DFT results

antiperovskite Ba3SnO, biaxial ε_∥ = -1.5%, (001) plane by r²SCAN+SOC -> computed VBM–CBM gap 0.0 eV
WMo2Se4Te2 (space group P3m1) by SOGGA -> computed VBM–CBM gap 0.6 eV
BeZnSiGeAs4 (space group C2), ordered, space group I-4 by GLLB-SC -> computed VBM–CBM gap 1.2 eV
Al3CoNi (space group P3m1) by GW (G0W0 from PBE) -> computed VBM–CBM gap 0.0 eV